Calculations on Co<sub>5</sub>PtS<sub>8</sub> (F-43m) with r2SCAN yield a phonon cut-off frequency ν<sub>max</sub> of 442 cm⁻¹, a ⟨ω<sub>ph</sub>⟩ of 258 cm⁻¹, a Debye temperature from the mean phonon frequency of 495 K, a maximum phonon gap of 6 cm⁻¹, a zero-point vibrational energy of 48.0 meV/atom and a specific heat at constant volume at 298 K of 0.407 J/(g K).
Calculations on CaTiN2 (Pmmn) with r2SCAN yield a phonon cut-off frequency ν<sub>max</sub> of 875 cm⁻¹, a frequency of the uppermost LO branch as q → 0 of 875 cm⁻¹, a ⟨ω<sub>ph</sub>⟩ of 370 cm⁻¹, a Debye temperature from the mean phonon frequency of 709 K, a maximum phonon gap of 0 cm⁻¹ and a zero-point vibrational energy of 68.7 meV/atom.
With r2SCAN, we obtain for KClF<sub>6</sub> (R-3) a phonon cut-off frequency ν<sub>max</sub> of 714 cm⁻¹, a frequency of the uppermost LO branch as q → 0 of 714 cm⁻¹, a ⟨ω<sub>ph</sub>⟩ of 248 cm⁻¹, a Debye temperature from the mean phonon frequency of 476 K, a maximum phonon gap of 152 cm⁻¹ and a zero-point vibrational energy of 46.2 meV/atom.
With r2SCAN, we obtain for Ir2Al9 (P21/c) a phonon cut-off frequency ν<sub>max</sub> of 466 cm⁻¹, a ⟨ω<sub>ph</sub>⟩ of 232 cm⁻¹, a Debye temperature from the mean phonon frequency of 445 K, a maximum phonon gap of 20 cm⁻¹, a zero-point vibrational energy of 43.2 meV/atom and a specific heat at constant volume at 298 K of 0.389 J/(g K).
Calculations on AgPS2 (R-3) with r2SCAN yield a phonon cut-off frequency ν<sub>max</sub> of 495 cm⁻¹, a frequency of the uppermost LO branch as q → 0 of 487 cm⁻¹, a ⟨ω<sub>ph</sub>⟩ of 208 cm⁻¹, a Debye temperature from the mean phonon frequency of 399 K, a maximum phonon gap of 59 cm⁻¹ and a zero-point vibrational energy of 38.6 meV/atom.
With r2SCAN, we obtain for CuMn<sub>4</sub>AlSe<sub>8</sub> (F-43m) a phonon cut-off frequency ν<sub>max</sub> of 319 cm⁻¹, a ⟨ω<sub>ph</sub>⟩ of 155 cm⁻¹, a Debye temperature from the mean phonon frequency of 297 K, a maximum phonon gap of 61 cm⁻¹, a zero-point vibrational energy of 28.8 meV/atom and a specific heat at constant volume at 298 K of 0.351 J/(g K).
With r2SCAN+rVV10, we obtain for Bi<sub>2</sub>O<sub>2</sub>(TeO<sub>3</sub>) (Aem2) a phonon cut-off frequency ν<sub>max</sub> of 767 cm⁻¹, a frequency of the uppermost LO branch as q → 0 of 767 cm⁻¹, a ⟨ω<sub>ph</sub>⟩ of 280 cm⁻¹, a Debye temperature from the mean phonon frequency of 538 K, a maximum phonon gap of 30 cm⁻¹ and a zero-point vibrational energy of 52.1 meV/atom.
Calculations on RePCl<sub>9</sub> (P-1) with r2SCAN+rVV10 yield a phonon cut-off frequency ν<sub>max</sub> of 662 cm⁻¹, a ⟨ω<sub>ph</sub>⟩ of 215 cm⁻¹, a Debye temperature from the mean phonon frequency of 413 K, a maximum phonon gap of 177 cm⁻¹, a zero-point vibrational energy of 40.0 meV/atom and a specific heat at constant volume at 298 K of 0.454 J/(g K).
With r2SCAN+rVV10, we obtain for ZnInGaTe<sub>2</sub>Se<sub>2</sub> (P1) a phonon cut-off frequency ν<sub>max</sub> of 248 cm⁻¹, a frequency of the uppermost LO branch as q → 0 of 248 cm⁻¹, a ⟨ω<sub>ph</sub>⟩ of 134 cm⁻¹, a Debye temperature from the mean phonon frequency of 258 K, a maximum phonon gap of 7 cm⁻¹ and a zero-point vibrational energy of 25.0 meV/atom.
With r2SCAN, we obtain for SrAg<sub>2</sub>InF<sub>8</sub> (P-1) (remark: has imaginary modes; may be too low, without LO-TO splitting) a phonon cut-off frequency ν<sub>max</sub> of 464 cm⁻¹.
Calculations on AgCoIrF<sub>6</sub> (P-31c) with r2SCAN+U yield a phonon cut-off frequency ν<sub>max</sub> of 526 cm⁻¹, a ⟨ω<sub>ph</sub>⟩ of 261 cm⁻¹, a Debye temperature from the mean phonon frequency of 500 K, a maximum phonon gap of 48 cm⁻¹, a zero-point vibrational energy of 48.5 meV/atom and a specific heat at constant volume at 298 K of 0.404 J/(g K).
Calculations on Pd<sub>4</sub>S (P-42<sub>1</sub>c) with r2SCAN yield a phonon cut-off frequency ν<sub>max</sub> of 325 cm⁻¹, a ⟨ω<sub>ph</sub>⟩ of 149 cm⁻¹, a Debye temperature from the mean phonon frequency of 285 K, a maximum phonon gap of 39 cm⁻¹, a zero-point vibrational energy of 27.7 meV/atom and a specific heat at constant volume at 298 K of 0.259 J/(g K).
Calculations on Pt<sub>3</sub>Ge (I4/mcm) with r2SCAN (remark: has imaginary modes; may be too low, without LO-TO splitting) yield a phonon cut-off frequency ν<sub>max</sub> of 257 cm⁻¹.
Calculations on Ba<sub>3</sub>SeF<sub>3</sub> (R-3) with r2SCAN+rVV10 yield a phonon cut-off frequency ν<sub>max</sub> of 302 cm⁻¹, a frequency of the uppermost LO branch as q → 0 of 300 cm⁻¹, a ⟨ω<sub>ph</sub>⟩ of 140 cm⁻¹, a Debye temperature from the mean phonon frequency of 268 K, a maximum phonon gap of 0 cm⁻¹ and a zero-point vibrational energy of 25.9 meV/atom.
Calculations on Na<sub>3</sub>MoCl<sub>6</sub> (P-31c) with r2SCAN+U+rVV10 yield a phonon cut-off frequency ν<sub>max</sub> of 325 cm⁻¹, a ⟨ω<sub>ph</sub>⟩ of 166 cm⁻¹, a Debye temperature from the mean phonon frequency of 318 K, a maximum phonon gap of 34 cm⁻¹, a zero-point vibrational energy of 30.8 meV/atom and a specific heat at constant volume at 298 K of 0.620 J/(g K).
With r2SCAN+rVV10, we obtain for HfP<sub>2</sub>Se<sub>6</sub> (R3) a phonon cut-off frequency ν<sub>max</sub> of 504 cm⁻¹, a ⟨ω<sub>ph</sub>⟩ of 191 cm⁻¹, a Debye temperature from the mean phonon frequency of 366 K, a maximum phonon gap of 122 cm⁻¹, a zero-point vibrational energy of 35.4 meV/atom and a specific heat at constant volume at 298 K of 0.285 J/(g K).
Calculations on Sc<sub>2</sub>Co<sub>21</sub>B<sub>6</sub> (Fm-3m) with r2SCAN yield a phonon cut-off frequency ν<sub>max</sub> of 565 cm⁻¹, a ⟨ω<sub>ph</sub>⟩ of 269 cm⁻¹, a Debye temperature from the mean phonon frequency of 517 K, a maximum phonon gap of 135 cm⁻¹, a zero-point vibrational energy of 50.1 meV/atom and a specific heat at constant volume at 298 K of 0.444 J/(g K).
With r2SCAN+U, we obtain for K<sub>4</sub>Fe<sub>2</sub>O<sub>5</sub> (P2<sub>1</sub>/c) a phonon cut-off frequency ν<sub>max</sub> of 711 cm⁻¹, a frequency of the uppermost LO branch as q → 0 of 711 cm⁻¹, a ⟨ω<sub>ph</sub>⟩ of 266 cm⁻¹, a Debye temperature from the mean phonon frequency of 509 K, a maximum phonon gap of 133 cm⁻¹ and a zero-point vibrational energy of 49.4 meV/atom.
With r2SCAN, we obtain for Na<sub>2</sub>LiGaAs<sub>2</sub> (Cmce) a phonon cut-off frequency ν<sub>max</sub> of 393 cm⁻¹, a ⟨ω<sub>ph</sub>⟩ of 177 cm⁻¹, a Debye temperature from the mean phonon frequency of 340 K, a maximum phonon gap of 79 cm⁻¹, a zero-point vibrational energy of 33.0 meV/atom and a specific heat at constant volume at 298 K of 0.511 J/(g K).
With r2SCAN, we obtain for InNb<sub>2</sub>O<sub>6</sub> (C2/m) (remark: has imaginary modes; may be too low, without LO-TO splitting) a phonon cut-off frequency ν<sub>max</sub> of 795 cm⁻¹.
Calculations on CsYHgSe<sub>3</sub> (Cmcm) with r2SCAN+rVV10 yield a phonon cut-off frequency ν<sub>max</sub> of 216 cm⁻¹, a frequency of the uppermost LO branch as q → 0 of 216 cm⁻¹, a ⟨ω<sub>ph</sub>⟩ of 108 cm⁻¹, a Debye temperature from the mean phonon frequency of 208 K, a maximum phonon gap of 0 cm⁻¹ and a zero-point vibrational energy of 20.1 meV/atom.
Calculations on Mn3(PO4)2 (P21/c) with r2SCAN+U yield a phonon cut-off frequency ν<sub>max</sub> of 1123 cm⁻¹, a ⟨ω<sub>ph</sub>⟩ of 449 cm⁻¹, a Debye temperature from the mean phonon frequency of 861 K, a maximum phonon gap of 320 cm⁻¹, a zero-point vibrational energy of 83.5 meV/atom and a specific heat at constant volume at 298 K of 0.627 J/(g K).
With r2SCAN+U, we obtain for ZnWF<sub>6</sub> (R-3) a phonon cut-off frequency ν<sub>max</sub> of 649 cm⁻¹, a ⟨ω<sub>ph</sub>⟩ of 259 cm⁻¹, a Debye temperature from the mean phonon frequency of 497 K, a maximum phonon gap of 18 cm⁻¹, a zero-point vibrational energy of 48.2 meV/atom and a specific heat at constant volume at 298 K of 0.469 J/(g K).
Calculations on AgPdF<sub>4</sub> (C2/m) with r2SCAN (remark: may be too low, without LO-TO splitting) yield a phonon cut-off frequency ν<sub>max</sub> of 545 cm⁻¹.